Calculated properties

1. adsorbed Cu monomer on C-modified Pt(111) (¼ ML C): GGA-PBEsol (remark: the same calculation in r2SCAN+rVV10 missed its lab check on metal adatoms; the added element's arrangement is assumed) adsorption energy relative to the free atom (negative = bound) -3.484 eV
2. Mn adatom on Pd(111): GGA-PBEsol (remark: the same calculation in r2SCAN+rVV10 missed its lab check on metal adatoms) adsorption energy relative to the free atom (negative = bound) -4.050 eV
3. W adatom on Rh(110): RPBE (remark: the same calculation in r2SCAN+rVV10 missed its lab check on metal adatoms; the adatom is metastable, as it's lower once it enters or rearranges the surface) adsorption energy relative to the free atom (negative = bound) -6.751 eV
4. isolated In adatom on F-terminated TiN(111) (a full F monolayer in place of the next N layer): RPBE (remark: the same calculation in r2SCAN+rVV10 missed its lab check on metal adatoms; an idealized termination) adsorption energy relative to the free atom (negative = bound) -0.742 eV
5. a single S adatom on Au(111): RPBE (remark: not checked against measurements) adsorption energy relative to the free atom (negative = bound) -3.300 eV
6. Cl adatom on Ir(100): r2SCAN+rVV10 (remark: not checked against measurements) adsorption energy relative to the free atom (negative = bound) -3.668 eV
7. a single W adatom on Os(0001): RPBE (remark: the same calculation in r2SCAN+rVV10 missed its lab check on metal adatoms) adsorption energy relative to the free atom (negative = bound) -6.492 eV
8. one Ti adatom on the Cu(110) surface biaxially compressed by 3%: GGA-PBEsol (remark: the same calculation in r2SCAN+rVV10 missed its lab check on metal adatoms; the adatom is metastable, as it's lower once it enters or rearranges the surface) adsorption energy relative to the free atom (negative = bound) -4.673 eV
9. single Co adatom on Ga-substituted Ta(110) (Ga in 1/4 of the top layer): GGA-PBEsol (remark: the same calculation in r2SCAN+rVV10 missed its lab check on metal adatoms; the added element's arrangement is assumed) adsorption energy relative to the free atom (negative = bound) -5.460 eV
10. Ga/1T-PtS2 monolayer (single adatom): r2SCAN+rVV10 (remark: this method missed its lab check on metal adatoms; may depend on the cell and k-mesh) adsorption energy relative to the free atom (negative = bound) -1.870 eV
11. a single Hf adatom on bare ZrN(100): rev-vdW-DF2 (remark: the same calculation in r2SCAN+rVV10 missed its lab check on metal adatoms; the program warned about an electronic state) adsorption energy relative to the free atom (negative = bound) -4.106 eV
12. a single Ni adatom on Zn(0001): r2SCAN+rVV10 (remark: this method missed its lab check on metal adatoms; the adatom is partly embedded, or the surface buckles under it) adsorption energy relative to the free atom (negative = bound) -2.671 eV